Calculated properties

| Crystal | Space group | System | Theory | Remark | Calculated band gap narrowing [eV] | Valence band edge relative to the perfect crystal's [eV] | Conduction band edge relative to the perfect crystal's [eV] |
|---|---|---|---|---|---|---|---|
| hexagonal silicon carbide (SiC) | P63mc | inversion boundary (IDB* model) with (10-10) boundary plane, repeat distance 30 Å | r2SCAN | not checked against measurements; a shift away from the gap comes only from the repetition | -0.006 | 0.016 | 0.021 |
| cubic indium phosphide (InP) | F-43m | coherent twin boundary with (111) as the twin plane, ortho-twin, ε⊥ = −3%, work term at constant σ⊥ included, boundary spacing 36 Å | TASK on r²SCAN geometries | not checked against measurements; a shift away from the gap comes only from the repetition | -0.019 | -0.006 | 0.013 |